Calculations on Cd2MnTe3 (P3m1) with r2SCAN+rVV10 yield a bulk modulus B_0 of 42 GPa.

Calculations on LaNi4Cu (#187) with r2SCAN yield a bulk modulus B_0 of 141 GPa.

With r2SCAN+rVV10, we obtain for Hg3MoO6 (#2) a bulk modulus B_0 of 53 GPa.

With r2SCAN, we obtain for Zr2NbSi2 (#127) a bulk modulus B_0 of 159 GPa.

Calculations on ScHf2C3 (#164) with r2SCAN yield a bulk modulus B_0 of 211 GPa.

With r2SCAN, we obtain for Sr4V4O11 (#6) a bulk modulus B_0 of 140 GPa.

Calculations on Sc5SbSe4 (#71) with r2SCAN+rVV10 yield a bulk modulus B_0 of 86 GPa.

With r2SCAN+U+rVV10, we obtain for CaO3 (Aea2) a bulk modulus B_0 of 85 GPa.

With r2SCAN, we obtain for Sc2CS (#194) a bulk modulus B_0 of 134 GPa.

With r2SCAN, we obtain for ZrMoSi (#62) a bulk modulus B_0 of 187 GPa.

Calculations on In2SbAs (I-42d) with r2SCAN+rVV10 yield a bulk modulus B_0 of 52 GPa.

Calculations on Tl2S5 (#19) with r2SCAN+rVV10 yield a bulk modulus B_0 of 20 GPa.

Calculations on ZnNi9O10 (P-1) with r2SCAN+U yield a bulk modulus B_0 of 211 GPa.

Calculations on CsNa2AsO4 (#121) with r2SCAN yield a bulk modulus B_0 of 46 GPa.

With r2SCAN+U, we obtain for Nd2CoPtO6 (#14) a bulk modulus B_0 of 180 GPa.

Calculations on Sr3Lu4O9 (#155) with r2SCAN+rVV10 yield a bulk modulus B_0 of 129 GPa.